Computed values

an O vacancy with 2 N in place of 2 O beside it near the interface of amorphous HfO2 on amorphous In2O3, 2.0 Å into the amorphous HfO2 from interface 1 by r²SCAN (remark: one site in one model; the defect moves or rebonds away from this site; a nearby site is lower; a lower state of another sort isn't counted; an unsure charge correction; the same calculation in HSE06 missed its lab check) → ε(+6/+2) − E_VBM, a-In₂O₃ 0.96 eV